{"formula": "InSbS3", "sg": "Pnma", "xc": "r²SCAN+rVV10", "E_f [eV atom⁻¹]": -0.56}
{"formula": "Ba11Gd4O17", "sg": "R-3m", "xc": "DFT-r2SCAN", "E_f [eV atom⁻¹]": -3.04}
{"formula": "W4Be2C5", "sg": "R-3m", "xc": "DFT-r2SCAN", "E_f [eV atom⁻¹]": -0.17}
{"formula": "Rb2Li3GaO4", "sg": "Ibam", "xc": "DFT-r2SCAN", "E_f [eV atom⁻¹]": -1.93}
{"formula": "KNbS2", "sg": "P63/mmc", "xc": "DFT-PBE", "E_f [eV atom⁻¹]": -1.21}
{"formula": "La2SnTe3", "sg": "P21/m", "xc": "r²SCAN+rVV10", "E_f [eV atom⁻¹]": -1.52}
{"formula": "La2InGe2", "sg": "P4/mbm", "xc": "DFT-r2SCAN", "E_f [eV atom⁻¹]": -0.87}
{"formula": "Lu3O3ICl2", "sg": "C2/m", "xc": "r²SCAN+rVV10", "E_f [eV atom⁻¹]": -3.25}
{"formula": "Zr3Au2Al", "sg": "Fd-3m", "xc": "DFT-r2SCAN", "E_f [eV atom⁻¹]": -0.52}
{"formula": "Cs2CaHfTe4", "sg": "I-42m", "xc": "r²SCAN+rVV10", "E_f [eV atom⁻¹]": -1.30}
{"formula": "Cs2Co2O5", "sg": "R-3m", "xc": "r²SCAN+U", "E_f [eV atom⁻¹]": -1.18}
{"formula": "CsLiWO4", "sg": "F-43m", "xc": "DFT-HSE06", "E_f [eV atom⁻¹]": -2.28}
{"formula": "BiNiO3", "sg": "R3c", "xc": "r²SCAN+U", "E_f [eV atom⁻¹]": -1.14}
{"formula": "titanium(IV) oxide(B)", "sg": "C2/m", "observed": "TiO2 (phase not stated): formation enthalpy = -938.7 kJ/mol (298 K)", "xc": "r²SCAN+rVV10", "E_f [eV atom⁻¹]": -3.37}
{"formula": "Gd2Pd5Se2S6", "sg": "C222", "xc": "DFT-r2SCAN", "E_f [eV atom⁻¹]": -1.04}
{"formula": "Ga2Al4O9", "sg": "P-3c1", "xc": "DFT-r2SCAN", "E_f [eV atom⁻¹]": -2.89}
{"formula": "NbVO4", "sg": "I-4", "xc": "r²SCAN+rVV10", "E_f [eV atom⁻¹]": -2.85}
{"formula": "ThSnS3", "sg": "Pnma", "xc": "r²SCAN+rVV10", "E_f [eV atom⁻¹]": -1.48}
{"formula": "CdI2-type germanium(II) iodide", "case": "without spin polarization", "observed": "GeI2 (P-3m1): formation enthalpy = -92 kJ/mol, or -0.318 eV/atom (298 K)", "xc": "r²SCAN+D4", "E_f [eV atom⁻¹]": -0.31}
{"formula": "K2PdBi2", "sg": "Cmcm", "xc": "DFT-PBE", "E_f [eV atom⁻¹]": -0.30}
{"formula": "thallium monoiodide", "sg": "I41/a", "observed": "TlI (Cmcm): formation enthalpy = -29.6 kcal/mol (single crystal, 298 K)", "xc": "DFT-PBE", "E_f [eV atom⁻¹]": -0.62}
{"formula": "iron(III) oxyhydroxide", "sg": "P21/c", "observed": "FeO(OH) (orthorhombic): formation enthalpy = -559 kJ/mol", "xc": "r²SCAN+U", "E_f [eV atom⁻¹]": -1.48}
{"formula": "KAlSi2O6", "sg": "I41", "observed": "KAlSi2O6 (leucite, I41/a): formation enthalpy = -3034.2 kJ/mol (298 K)", "xc": "r²SCAN0", "E_f [eV atom⁻¹]": -3.10}
{"formula": "Ti2Co2GeSb", "sg": "I-42d", "xc": "DFT-PBE", "E_f [eV atom⁻¹]": -0.55}